Simulation summary

Mg migration along the fcc Ir Σ11 (113)[1-10] symmetric tilt GB
functional: DFT-PBEsol
remark: the same calculation in r2SCAN missed its lab check
segregation energy from the energetically most favorable site in bulk iridium (negative if exothermic): -0.24 eV